crystal & symmetry & system & functional & remark & E$_{form}$ [eV] \\
\hline
Ti$_{3}$CN$_{2}$ & P$\bar{3}$m1 & v$_{\mathrm{C}}^{0}$ center, 24-atom cell, from the pure elements & GGA-PBE & - & 1.07 \\
Li$_{2}$TaNbO$_{6}$ (lithium tantalum niobium oxide) & R3 & Nb$_{\mathrm{Ta}}^{0}$ center, 40-atom cell, from the pure elements & GGA-PBEsol & doubtful: it includes the strain energy of another functional's geometry & 0.77 \\
TiSnS3Se & P3m1 & neutral S vacancy (site 2 of 3), under +1.6% of biaxial strain in the (0001) plane, 24-atom cell, from the pure elements & PBE+D3(BJ) & - & 2.81 \\
Sn$_{4}$Ge$_{5}$Si$_{5}$ & P1 & Sn$_{\mathrm{Ge}}^{0}$ center (site 3 of 5), 28-atom cell, from the pure elements & MACE-MPA-0 (machine-learned potential) & - & 0.09 \\